When V$_2$ZrBaO$_8$ (No. 164) is calculated with AM05 (remark: doubtful), the direction-averaged hole mass m$_h$ (harmonic mean) is 2.090 m_e. When Sc3Ni2Cu (P-3m1) is calculated with DFT-PBEsol, the elastic stiffness constant C$_{33}$ is 180.2 GPa, the elastic stiffness constant C$_{44}$ is 43.50 GPa, the ν$_H$ is 0.321, the v$_L$ (polycrystal) is 5.564 km s⁻¹, the v$_t$ (polycrystal) is 2.860 km s⁻¹ and the Θ$_D$ (elastic) is 381.2 K.